{"formula": "MgLaScCd", "sg": "F-43m", "case": "+2% strain along [100], no Poisson relaxation", "xc": "r²SCAN", "average nearest-neighbor distance [Å]": 3.256, "shortest Cd–neighbor distance in the first coordination shell [Å]": 3.247, "longest Cd bond length in the first coordination shell [Å]": 3.322}
{"formula": "MgAg2TiSe4", "sg": "I-4", "case": "under +1.5% shear between [110] and [001]", "xc": "GGA-PBEsol", "average nearest-neighbor distance [Å]": 2.468, "shortest Ti–neighbor distance in the first coordination shell [Å]": 2.393, "longest Ti bond length in the first coordination shell [Å]": 2.396}
{"formula": "ScBr2I", "sg": "C2/m", "case": "on the lattice of TlBr2I", "xc": "r2SCAN+rVV10", "average nearest-neighbor distance [Å]": 3.024, "mean distance d_avg of the 10 nearest atoms from the Sc site [Å]": 3.386}
{"formula": "Au2SnSb", "sg": "R-3m", "case": "+1.5% biaxial strain in (11-20), no Poisson relaxation", "xc": "r²SCAN", "average nearest-neighbor distance [Å]": 2.868, "shortest Sb–neighbor distance in the first coordination shell [Å]": 2.867, "longest Sb bond length in the first coordination shell [Å]": 2.885}